First-principles data

Formula; Space group; Theory; Result
tetragonal Pd2Sc3; P4/mbm; r2SCAN meta-GGA; shortest Sc–Pd distance 2.78 angstrom
hexagonal AgCu2In3La3; P-62m; r2SCAN meta-GGA; "shortest Ag–In distance 2.89 angstrom; shortest Cu–In distance 2.91 angstrom; shortest La–Cu distance 3.15 angstrom"
orthorhombic HfIn7Ti5; Imm2; r2SCAN meta-GGA; "first-neighbor distance r(Ti–Ti) 2.77 angstrom; shortest Ti–In distance 2.87 angstrom; first-neighbor distance r(In–In) 2.88 angstrom; shortest Hf–In distance 2.92 angstrom"
rhombohedral B2CaMnO6; R-3; r²SCAN+U; "shortest B–O distance 1.37 angstrom; shortest Mn–O distance 1.90 angstrom; shortest Ca–O distance 2.37 angstrom"
Y2Rh2Sb; Immm; r2SCAN meta-GGA; "first-neighbor distance r(Rh–Rh) 2.65 angstrom; shortest Rh–Sb distance 2.70 angstrom; shortest Y–Rh distance 2.91 angstrom"
EuIr4In2Ge4; I-42m; r2SCAN meta-GGA; "shortest Ir–Ge distance 2.37 angstrom; shortest Ir–In distance 2.76 angstrom; shortest Eu–Ge distance 3.21 angstrom"
orthorhombic O6OsTlU; Imma; r2SCAN meta-GGA; "shortest Os–O distance 1.88 angstrom; shortest U–O distance 2.07 angstrom; shortest Tl–O distance 2.77 angstrom"
tetragonal AuCuHf; P4/mmm; r2SCAN meta-GGA; "shortest Cu–Au distance 2.76 angstrom; shortest Hf–Au distance 2.76 angstrom"
α-Na3O4U; -; r²SCAN+U; "shortest U–O distance 2.07 angstrom; shortest Na–O distance 2.36 angstrom"
RbAu(N3)4; C2/c; r2SCAN meta-GGA; "first-neighbor distance r(N–N) 1.14 angstrom; shortest Au–N distance 2.04 angstrom; shortest Rb–N distance 3.06 angstrom"
orthorhombic Ag2CuZn3; Cmmm; r2SCAN meta-GGA; "shortest Cu–Zn distance 2.54 angstrom; shortest Ag–Zn distance 2.63 angstrom"
tetragonal In8Mg2Sn; P4/mmm; r2SCAN meta-GGA; "shortest In–Sn distance 3.14 angstrom; shortest Mg–In distance 3.22 angstrom; first-neighbor distance r(In–In) 3.23 angstrom"
monoclinic Ca2O6PtPu; C2/m; r2SCAN meta-GGA; "shortest Pu–O distance 1.90 angstrom; shortest Pt–O distance 2.00 angstrom; shortest Ca–O distance 2.27 angstrom"
tetragonal B2Rh2Y; I4/mmm; r2SCAN meta-GGA; "shortest Rh–B distance 2.15 angstrom; shortest Y–B distance 3.03 angstrom"
tetragonal Ru5Sc2Si2Ta; P4/mbm; r2SCAN meta-GGA; "shortest Ru–Si distance 2.34 angstrom; shortest Ta–Ru distance 2.66 angstrom; shortest Sc–Si distance 2.78 angstrom"
monoclinic K3Ni2O6Sb; C2/m; r²SCAN+U; "shortest Sb–O distance 2.02 angstrom; shortest Ni–O distance 2.13 angstrom; shortest K–O distance 2.63 angstrom"
Ba2Mg9In3; C2/c; r2SCAN meta-GGA; "shortest Mg–In distance 2.97 angstrom; first-neighbor distance r(Mg–Mg) 3.02 angstrom; shortest Ba–Mg distance 3.51 angstrom"
monoclinic Cl8KPb2Sb; P2/m; r²SCAN+rVV10; "shortest Sb–Cl distance 2.65 angstrom; shortest Pb–Cl distance 2.80 angstrom; shortest K–Cl distance 3.02 angstrom"
trigonal Br9Cr2Cs3Tl; P-3m1; r²SCAN+U+rVV10; "shortest Cr–Br distance 2.53 angstrom; shortest Tl–Br distance 3.04 angstrom; shortest Cs–Br distance 3.79 angstrom"
tetragonal CInSc2Ti; P4/mmm; r2SCAN meta-GGA; "shortest Ti–C distance 2.14 angstrom; shortest Sc–C distance 2.26 angstrom; shortest Sc–In distance 3.11 angstrom"
TiPt2Cu; Pmmn; r2SCAN meta-GGA; "shortest Ti–Pt distance 2.63 angstrom; shortest Pt–Cu distance 2.68 angstrom"
monoclinic IrKO8V2; C2/m; r2SCAN meta-GGA; "shortest V–O distance 1.61 angstrom; shortest Ir–O distance 1.92 angstrom; shortest K–O distance 2.81 angstrom"
CaAg2Sn; Fm-3m; r2SCAN meta-GGA; "shortest Ag–Sn distance 3.03 angstrom; shortest Ca–Ag distance 3.03 angstrom"
Rb2KFeOF5; I4mm; r²SCAN+U; "shortest Fe–O distance 1.66 angstrom; shortest Fe–F distance 1.90 angstrom; shortest K–F distance 2.50 angstrom; shortest Rb–F distance 3.07 angstrom"
La2SbSe; R-3m; r²SCAN+rVV10; "shortest La–Se distance 3.11 angstrom; shortest La–Sb distance 3.20 angstrom"
monoclinic Cl8Cu3Pb2; C2/m; r²SCAN+rVV10; "shortest Cu–Cl distance 2.37 angstrom; shortest Pb–Cl distance 2.84 angstrom"
Rh2PdZn3; P4/mmm; r2SCAN meta-GGA; "shortest Rh–Zn distance 2.57 angstrom; shortest Pd–Zn distance 2.63 angstrom"
monoclinic Al5Co2Ti4; P2/m; r2SCAN meta-GGA; "shortest Ti–Co distance 2.41 angstrom; shortest Co–Al distance 2.54 angstrom; first-neighbor distance r(Al–Al) 2.68 angstrom"
Na2AlCrF8; Cmmm; r²SCAN+U; "shortest Al–F distance 1.74 angstrom; shortest Cr–F distance 1.86 angstrom; shortest Na–F distance 2.18 angstrom"
cubic Be13Ho; Fm-3c; r2SCAN meta-GGA; "first-neighbor distance r(Be–Be) 2.14 angstrom; shortest Ho–Be distance 2.99 angstrom"
tetragonal AgCa2Pt3Sn4; P-4m2; r2SCAN meta-GGA; "shortest Pt–Sn distance 2.60 angstrom; shortest Ag–Sn distance 2.71 angstrom; shortest Ca–Sn distance 3.45 angstrom"
orthorhombic NiPt; Pmmm; r2SCAN meta-GGA; "first-neighbor distance r(Ni–Ni) 2.41 angstrom; shortest Ni–Pt distance 2.52 angstrom; first-neighbor distance r(Pt–Pt) 2.68 angstrom"